1. SrCoRuGe2 (I-4m2): DFT-r2SCAN DOS within ~0.4 eV of EF 0.497 states/eV per atom
2. RuBi2O6 (C2/m), Se substitutional on Bi (Se_Bi) (8-fold site), site fraction 1/8: BEEF-vdW DOS within ~0.4 eV of EF 0.408 states/eV per atom
3. SrMg6Al2 (P4/mmm), K substitutional on Sr (K_Sr), site fraction 1/4: DFT-r2SCAN DOS within ~0.4 eV of EF 0.384 states/eV per atom
4. BaBiO3 (P-1), Sn substitutional on Bi (Sn_Bi) (site 2 of 2), site fraction 1/6: DFT-r2SCAN DOS within ~0.4 eV of EF 0.109 states/eV per atom
5. MoVSe4 (Pmma): BEEF-vdW DOS within ~0.4 eV of EF 0.611 states/eV per atom
6. Sc4Rh2CoZn (R-3m): DFT-PBEsol DOS within ~0.4 eV of EF 0.547 states/eV per atom
7. Ba2CuO3 (Immm), N substitutional on O (N_O) (next to 1 Cu), N doping level: 6.67%: DFT-PBEsol DOS within ~0.4 eV of EF 0.233 states/eV per atom
8. Pd2AuAgSn4 (P-3m1), neutral C at an interstitial site (C_i), 32-atom simulation cell: r²SCAN+SOC DOS within ~0.4 eV of EF 0.366 states/eV per atom
9. AgCu2TiS4 (I-42m), P substitutional on S (P_S), site fraction 1/16: r²SCAN+SOC DOS within ~0.4 eV of EF 0.467 states/eV per atom
10. Al8Ge (I4/mmm): DFT-PBEsol (remark: doubtful) DOS within ~0.4 eV of EF 0.443 states/eV per atom
11. Mo3VS6Se2 (P-6m2): DFT-HSE06 DOS within ~0.4 eV of EF 0.006 states/eV per atom, max. atomic spin moment ms 1.270 Bohr magnetons
12. La2Au4ZnGa3 (C222), Y substitutional on La (Y_La), site fraction 1/6: DFT-PBEsol DOS within ~0.4 eV of EF 0.546 states/eV per atom
13. Au3Cu (Pm-3m), Pd substitutional on Cu (Pd_Cu), Pd doping level: 25%: DFT-r2SCAN DOS within ~0.4 eV of EF 0.292 states/eV per atom
14. AgCu2GaS4 (Pmn21): r²SCAN+SOC DOS within ~0.4 eV of EF 0.648 states/eV per atom
15. PtSbS (P213), neutral S-on-Pt antisite, 24-atom cell: DFT (LDA) DOS within ~0.4 eV of EF 0.438 states/eV per atom
16. Sr2Pd4P3Sb (P-4m2), Pb substitutional on Sb (Pb_Sb), site fraction 1/4: DFT-r2SCAN DOS within ~0.4 eV of EF 0.479 states/eV per atom